Computed values

| formula | space group | case | theory | remark | result | experiment |
|---|---|---|---|---|---|---|
| TiP | No. 194 | - | LDA | doubtful | atomic volume 15.0 Å³ per atom | - |
| HfSeTe | - | sheet | r2SCAN | - | E_vac − E_CBM 4.72 eV | - |
| PdSb | No. 194 | from an initial WZ structure | RPBE | - | mean density of states in a window of roughly ±0.2 eV centred on EF 0.716 states/eV per atom; total energy with respect to the P63/mmc structure 230.6 meV per atom | - |
| WVO4 | No. 65 | FM ordering | TPSS | - | mean density of states in a window of roughly ±0.4 eV centred on EF 0.385 states/eV per atom; spin polarisation of the electronic states near the Fermi level 55.88 %; maximum atom-resolved spin moment 1.434 μB | - |
| K2NiF4 | No. 139 | - | rSCAN | not the ground state | net spin moment 0.29 μB/atom | - |
| TiSiO4 | No. 3 | - | SevenNet-l3i5+D3(BJ) (machine-learned potential) | - | lowest zone-center optical phonon frequency (negative if imaginary) 30.75 cm-1 | - |
| Na6NAs | No. 187 | - | PET-MAD-S 1.6 (machine-learned potential) | - | atomic volume 20.5 Å³ per atom | - |
| ZrMoTe4 | No. 187 | - | r2SCAN+rVV10 | - | ρ_calc 6.834 g/cm3; average nearest-neighbor distance 2.819 angstrom; lattice parameter a 3.732 angstrom; length of lattice vector c 14.05 angstrom; Te-site bond length averaged over the 3 nearest neighbours 2.819 angstrom | - |
| zinc-blende ZnSe | No. 216 | (111) biaxial strain, ε∥ = +2%, ε⊥ = 0 | GW (G₀W₀@LDA) | - | calculated band gap 1.55 eV | ZnSe (F-43m): band gap 2.7 eV (p-type) |
| Zr4ZnAlC2 | No. 187 | - | PBEsol | doubtful: it includes the strain energy of another functional's geometry | formation energy from the elements -0.64 eV per atom | - |
| KAgBr2 | No. 164 | +0.75% equibiaxial strain in (0001) | HSE06@PBE | - | calculated Eg^dir 3.686 eV | - |
| MgCdZnS3 | No. 156 | - | HSE06@PBE | - | calculated Eg^dir 2.759 eV | - |
| Ir2GeSi | No. 31 | - | PBEsol | - | calculated band gap 0.00 eV | - |
| h-BN | - | uniaxial [11-20] strain of +1% | r2SCAN | doubtful | hole effective mass mh* harmonically averaged over directions 1.003 mₑ | - |
| In2GaAlSb4 | No. 8 | - | PBEsol | - | lowest zone-center optical phonon frequency (negative if imaginary) 34.36 cm-1 | - |
| Pb5Zn3S7Se | No. 156 | - | PET-OMat-S (machine-learned potential) | - | atomic volume 29.2 Å³ per atom | - |